Computed values

Task: estimate the r²SCAN result for Ni on Ga's site in wurtzite GaN [P63mc] (charge -1, 2 unpaired electrons).
Answer: distance between Ni and its nearest N neighbour 2.00 angstrom, spring constant for stretching between nickel and the closest nitrogen atom 4.8 eV/Å², interatomic distance r(Ni–N) to the 2nd through 3rd closest N atoms 2.01 angstrom, Ni–N stretching force constant for the 2nd to 3rd nearest N atoms 6.2 eV/Å², 4th shortest Ni–N interatomic distance 2.02 angstrom and bond-stretching force constant k between Ni and its 4th closest N atom 5.6 eV/Å²